[PET-OMAD-S+D3(BJ) (machine-learned potential)] tetragonal Ga2InSb3 (I-4m2), under biaxial strain of +1.2% in the (100) plane (remark: without LO-TO splitting): highest zone-center phonon = 213 cm-1
[DFT-LDA] Mo3S4Se2, nanosheet, in-plane strain: +1%, biaxial (remark: doubtful): electron affinity = 4.59 eV
[DFT (PBE)] RbLiAu2 (P4/mmm) (remark: doubtful): mean Fermi velocity = 6.207 10⁵ m/s
[SCAN] monoclinic Mo2AlNaO8 (P2) (remark: doubtful: it includes the strain energy of another functional's geometry): formation energy = -2.41 eV/atom
[MACE-MPA-0 (machine-learned potential)] trigonal TiW3NbN5 (P3m1) (remark: without LO-TO splitting): highest zone-center phonon = 576 cm-1
[WC] tetragonal ordered In0.5Ga0.5Se0.5Te0.5 (P4mm): computed band gap = 0.00 eV
[DFT (PBE)] monoclinic ordered BiSbSe1.5S0.5Te (Pm), shear strain of +2.25% between the [100] and [010] directions: computed band gap = 0.51 eV
[RPBE] rhombohedral TaLaP2Cl2 (R-3m): volume = 24.0 Å³/atom
[DFT (PBE)] AlSb (F-43m): energy relative to the rocksalt structure = -215.9 meV/atom
[r2SCAN meta-GGA] TiWO5 (Pmn21), +0.75% shear strain between [010] and [100]: energy relative to the unstrained cell = 0.141 meV/atom, shear stress = 0.456 GPa
[DFT-LDA] rhombohedral PbSiP2 (R3m), at a pressure of 2 GPa: volume = 23.6 Å³/atom
[r2SCAN meta-GGA] orthorhombic BaSi6N8 (Imm2): electron effective mass = 1.11 m_e